First-principles data

With PET-OMat-S (machine-learned potential), we obtain for In8P3Sb5 in Cm (Cm order with 54% unlike pairs) a bulk modulus B0 of 43 GPa. With HSE, we obtain for Hf4MnPd3 in P4/mmm, No. 123 a bulk modulus B0 of 159 GPa. With MACE-MPA-0 (machine-learned potential), we obtain for Ni3GeSe4 in Pc, No. 7 a bulk modulus B0 of 72 GPa. With PET-OMat-S (machine-learned potential), we obtain for Ti2ZrMoC4 in C2/m, No. 12 a bulk modulus B0 of 258 GPa. With GGA-PBEsol, we obtain for NiAu4 in I4/mmm, No. 139 a bulk modulus B0 of 182 GPa. Calculations on Ag8Cd in I4/mmm with PET-MAD-S 1.6 (machine-learned potential) yield a bulk modulus B0 of 83 GPa. With GGA-PBEsol, we obtain for AlSiO3 in P-31m, No. 162 a bulk modulus B0 of 157 GPa. With GGA-PBEsol, we obtain for BaMgAsH in P4/nmm, No. 129 a bulk modulus B0 of 39 GPa. Calculations on YIrIn in C2/m, No. 12 (using the YCoIn cell parameters) with r²SCAN yield a bulk modulus B0 of 133 GPa. With GGA-PBEsol, we obtain for Li2HgSiSe4 in Aem2, No. 39 a bulk modulus B0 of 34 GPa. Calculations on CdHg3Zn3S7 in R3m with Stillinger-Weber (force field) yield a bulk modulus B0 of 83 GPa. Calculations on Nb2Fe3Pt3 in Pmmm with MACE-MPA-0 (machine-learned potential) yield a bulk modulus B0 of 218 GPa.